Computed values

gaseous GeCl2(NEtMe)⁻ (singlet, anion of: dichloro(ethylmethylamido)germanium) was studied in ωB97X-D3(BJ), where its ZPE correction equals 3.062 eV.
gaseous Ni(CO)2(PF3) (name: dicarbonyl(trifluorophosphine)nickel) was studied in ωB97X-D3(BJ), where its ZPE correction equals 0.714 eV.